At the HSE06 on r2SCAN geometries level, an O atom (bonded to 3 Ga; 2.98 Å from the defect) at an O vacancy holding one H (charge -1; as H on metal; the missing O was bonded to 3 Ga; nearest metals Ga at 1.6 Å, Ga at 1.8 Å, Ga at 2.1 Å, Ga at 3.4 Å and Ga at 3.4 Å) in amorphous GaZnO_x (Ga/Zn = 5/1) (remark: such values missed their lab check; a learned potential made the glass; metals trap two of the electrons, and in HSE06 such forms are almost never as stable as charge +1) shows an oxygen-17 quadrupolar coupling C_Q of 6.16 MHz.
At the scalar-relativistic CCSD(T) level, a two-atom system of uncharged Fe and Ba in free space (lowest electronic state found, relative to the separate atoms) (remark: not checked against measurements; less sure, as one determinant describes the pair poorly) shows a two-body interaction energy at 2 Å separation of 1.323 eV and a two-body interaction energy at 2.2 Å separation of 0.732 eV.
According to rev-vdW-DF2 on r2SCAN+rVV10 geometries, the reaction Si-O + NH3 → Si-NH2 + H-O of one molecule with one Si-O bond in amorphous phase of Si4O5N2 (mean over 3 typical bonds) (remark: barely checked against measurements; a learned potential made the glass; probably about 0.2 eV too low, to judge by coupled cluster on molecules; at some sites the attacked bond doesn't fully break) has a TS energy (relative to the isolated molecule and bare glass) of 2.29 eV and an ETS − E(lowest state of the molecule beside the bond) of 2.13 eV.
At the DFT-r2SCAN level, tetragonal Cu2 K1 Se2 (#139) (r2SCAN structure) shows a ballistic conductance per unit area across the (001) plane of 0.128 ×10¹⁵ S/m², a ballistic conductance per unit area across the (100) plane of 0.377 ×10¹⁵ S/m², a ballistic conductance per unit area across the (110) plane of 0.377 ×10¹⁵ S/m², a ballistic conductance per unit area across the (101) plane of 0.367 ×10¹⁵ S/m² and a ballistic conductance per unit area across the (111) plane of 0.372 ×10¹⁵ S/m².